Calculated properties

parallel-stacked bilayer InSe halfway between the AbbA BccB and AbbA CaaC stackings, ε_xx = ε_yy = -2%, atomic planes listed from the bottom, A/B/C for anions and a/b/c for cations by rev-vdW-DF2 (remark: not checked against measurements; sensitive to the choice of valence shells) → total energy relative to the AbbA BccB-stacked bilayer 17.28 meV per unit cell, interlayer separation measured between the facing planes of atoms 3.174 Å